Computed values

compound & symmetry & system & theory & remark & result \\
\hline
monoclinic AlVO₃ & P2₁/m, no. 11 & (100) surface plane, 14.7-Å-thick slab & vdW-DF2 & not the ground state & EA 4.72 eV \\
alpha-Sn & - & C_Sn, 1/32 substitution & vdW-DF3-opt1 & doubtful: it includes the strain energy of another functional's geometry & substitution energy E_sub 2.87 eV \\
hexagonal Pd₆BaSb₄ & P6̄m2, no. 187 & Sn_Sb (9-fold site), 1/12 substitution & r²SCAN+rVV10 & - & density of electronic states g(E) within roughly 0.4 eV on either side of the Fermi level 0.458 states/eV per atom \\
orthorhombic Pd₂GdSi₂ & Fmmm, no. 69 & - & PBEsol & - & K0 141 GPa \\